Compound, Symmetry, System, Theory, Remark, Result
(100)-oriented Mg3Zn2O5 surface, C2/m, 12.8 Å thin film, LDA, doubtful: the gap is so narrow that the bands may be crossed or inverted, computed smallest direct gap 0.089 eV
V2CP MAX phase, P63/mmc, "Cr substituting for V, 25% Cr", GGA-PBE, -, electronic density of states near the Fermi level (within about 0.4 eV) 0.654 states/eV per atom